Calculated properties

## Fr₃RbAg₄ in Pmmm, #47
PBEsol results
Debye temperature from elastic constants: 95.52 K

## K₅AgO₂Po in P4/mmm, #123
HISS results
Debye temperature from elastic constants: 191.9 K